First-principles data

At the transition-state theory on optB88-vdW//r2SCAN+rVV10 (no better than guessing on published processes) level, the initial uptake of RuO4 after the inhibitor acetylacetone (enol) (100 Pa; a full layer wherever it stays) on bare Ru(0001) versus methylated amorphous SiO2 (SiOCH model) with 2.8 Si-CH3 per nm² and 1.4 OH per nm² (precursor supplied at 10 Pa) (remark: r2SCAN+rVV10 missed its lab check on sticking probabilities; first steps on ideal surfaces, not a film's selectivity; one patch of a glass that a learned potential made; the slab may have a lower form; this approach missed its lab check on selectivity; uptake on Ru(0001) may be too high; uptake on SiOCH may be too low) shows a log10 of the uptake selectivity for Ru(0001) over SiOCH (ratio of rates) at 150 °C of 12.0, a log10 of the uptake selectivity for Ru(0001) over SiOCH (ratio of rates) at 250 °C of 10.5 and a log10 of the uptake selectivity for Ru(0001) over SiOCH (ratio of rates) at 350 °C of 9.5.